Calculated properties

- CuHg2AlSe4 [I-42m]: N12 volume 25.1 Å³ per atom
- SrZn2Y [Fm-3m]: WC volume 24.3 Å³ per atom
- K2Ag4BiAs [Pmm2]: HSE06 hybrid DFT volume 28.7 Å³ per atom
- Nb6SnBi [Pm-3]: MACE-MPA-0 (machine-learned potential) volume 19.1 Å³ per atom
- Nb3VC2N2 [Pmm2]: DFT (PBEsol) volume 10.3 Å³ per atom
- LaZrPO6 [P312]: r²SCAN+D3(BJ)-ATM volume 12.7 Å³ per atom
- AgCuCdSiTe4 [I-4]: OFR2 volume 28.9 Å³ per atom
- Pb4SnTe5 [I4/mmm]: GFN1-xTB (tight binding) volume 29.2 Å³ per atom